DFT (PBEsol) run on AgCrHfS4 (space group P2/m) finished: net magnetic moment = 0.4 μB/atom
DFT (r2SCAN) run on Fe5Pt2Ni3 (space group P2/m), 8 GPa finished: net magnetic moment = 1.7 μB/atom